DFT results

| crystal | space group | system | theory | result |
|---|---|---|---|---|
| ordered GaP0.8As0.2 | R3m, no. 160 | (11-20) surface, d_slab = 5.9 Å | GGA-PBE | electron affinity 4.85 eV |
| Mg3S5SeZn3 | P3m1, no. 156 | neutral V_{Zn} center (next to 4 S), vs. pure elements, 36 atoms/cell | GGA-PBE | formation energy 4.14 eV |